Computed values

Calculations on the band of the symmetric Ir-N stretch of N bonded to two C and two Ir (mixed with the motion of the slab's own bonds; one mode per cell) at the reacting site before the step NMe2* + H* → HNMe2 (earlier: HNMe2 dissociates at a bond to H) on clean Ir(111) surface (1.0 nm² supercell) with rev-vdW-DF2 (remark: not checked against measurements) yield an infrared intensity per cell for polarization perpendicular to the surface of 0.8 km/mol.
With HISS, we obtain for the F_O defect in a-In-Ga-Zn-O with a cation ratio of In:Ga:Zn = 1:2:1 (per-site values, averaged) (remark: a learned potential made the glass; not checked against measurements; a lower hop is often missed; one hop doesn't show how mobile it is) a lowest energy barrier for one F jump between sites at charge state +1 of 1.94 eV.
Calculations on Si-Ge bond oxidation in SiGe (modeled as a Si(GeH$_{3}$)(SiH$_{3}$)(OH)-GeH$_{3}$ cluster) by peracetic acid (PAA) in aqueous solution (3 extra explicit H2O, [etchant] = 1 M, multistep oxidation pathway) with B3LYP-D4/C-PCM (remark: this method missed its lab check; ωB97M-V's barriers for Ge and SiGe are far above those from measured etch rates) yield a G(top) − G(bottom) at 25 °C for the two points that set the ωB97M-V barrier of 77.9 kJ mol⁻¹.
Calculations on Si–Ge bond cleavage in SiH$_{2}$(GeH$_{3}$)-GeH$_{3}$ (a cluster model of SiGe) by HF in aqueous solution (+1 explicit H2O, [etchant] = 1 M, associative route) with PBE0-D3(BJ)/SMD//B3LYP-D4 (remark: this method missed its lab check; the change with temperature is unreliable; ωB97M-V's barriers for Ge and SiGe are far above those from measured etch rates) yield a log10 of the reaction rate per bond in 1/s from the Eyring equation at 80 °C with 1 M etchant of -8.8.
With HISS, we obtain for the (Vac$_\text{N}$ + P$_\text{Si}$) complex in β-Si$_{3}$N$_{4}$ (at the N site with 3 Si neighbors (average distance 1.74 Å), spin moment 0 μB in the -2 charge state and 1 μB in the -3 charge state) (remark: a lower electronic state was found; it has rearranged away from the named sites; such values missed their lab check) a vertical luminescence energy for conduction-band electron capture, initial defect charge -2 of 0.36 eV, a vertical excitation energy from the defect level to the CBM, initial charge state -3 of 3.71 eV, a vertical emission energy for radiative capture of a hole by the defect in charge state -3 of 2.92 eV and an E$_{opt}$ (vertical), hole photoionization to the valence band from charge -2 of 6.27 eV.
With HISS, we obtain for the (Vac$_\text{N}$ + Be$_\text{Ga}$) complex in GaN (overall spin moment 0 μB when the defect charge is +2, 1 μB when it is +1) (remark: one charge is never the lowest (negative U); such values missed their lab check) a free-to-bound emission linewidth at 0 K (electron capture in charge state +2) of 0.42 eV and an emission FWHM at 0 K for hole capture in charge state +1 of 0.42 eV.
Calculations on the band of the Ru-C stretch of C bonded to Ni, O and Ru (mixed with the motion of the slab's own bonds; skeletal bend at Ni bonded to three C and three Ru; 2 modes per cell) at the reacting site after the step Ni(CO)4 → Ni(CO)3* + CO* on bare Ru(0001) (1.0 nm² cell) with PBEsol (remark: such values missed their lab check in r2SCAN+rVV10; the product may have lower forms) yield an ω$_{harm}$ (intensity-weighted mean) of 445 1/cm.
Calculations on the (Vac$_\text{P}$ + C$_\text{P}$) complex in InP (lowest-energy structure taken separately for each charge) with r2SCAN yield a (+2/0) CTL above the VBM of 0.16 eV, a pressure coefficient of ε(+2/0) − E$_{V}$ of -105 meV/GPa and a pressure coefficient of the depth of the (+2/0) charge transition level below the conduction band edge of 191 meV/GPa.
Calculations on SiHCl$_{2}$/TaSi$_{2}$(10-12) (Si termination, CH$_{3}$O precoverage 7.9 nm⁻²) (1.53 nm² surface supercell) with rev-vdW-DF2 (remark: the surface itself rearranges; the layer rearranges into a lower form than its reference; the layer has a lower arrangement that the search missed; the search may have missed a lower arrangement of the layer; may include a further rebuilding of the surface) yield a d(Si_ads–Ta_surf), shortest of 2.62 Å, a minimum Si(ads)-Si(surf) bond distance of 2.69 Å, a d(H_ads–Ta_surf), shortest of 1.83 Å, a Cl–Si bond length in the adsorbate of 2.18 Å and a Si–H bond length in the adsorbate of 1.79 Å.
Calculations on ZrSe$_{2}$ under SnSSe (S-Sn-Se from the bottom), AbC AcB-stacked bilayer (stacking listed bottom to top, anions in uppercase, layers strained to a common in-plane lattice constant) with LDA (remark: not checked against measurements; rough, as the gap is nearly or fully closed) yield an interlayer spacing d (between the facing atomic planes) of 2.781 Å, an electrostatic potential of the top vacuum region relative to the bottom one of 315.8 mV, a rigid-layer shear (C) mode frequency of 18.7 1/cm and an interlayer breathing mode frequency in the rigid-layer approximation of 35.4 1/cm.
Calculations on the gas-phase dissociation Hf(NMe2)3(OSiH3) → Hf(NMe2)3 + SiH3O with B2GP-PLYP-D3(BJ)//ωB97X-D3(BJ) (remark: not checked against measurements) yield a bond cleavage energy at 0 K of 6.32 eV.
Calculations on decohesion at a (100) layer of interstitial carbon atoms in Mo (space group Im-3m, #229) (2.52 C atoms/nm² (1 per 4 primitive surface cells), charge-neutral supercell, cleaved between atomic layers 1.58 Å apart) with RPBE on rescaled r2SCAN geometries (remark: not checked against measurements; may be of another magnetic state) yield a change in the work of rigid separation from the pure host value, per carbon atom of -1.59 eV, an ideal cleavage strength (rigid separation, estimated at the opening where the r2SCAN stress peaks) of 35.1 GPa and a relative change in maximum cleavage stress with respect to the pristine crystal, estimated at the separation where the r²SCAN traction peaks of -5.4 %.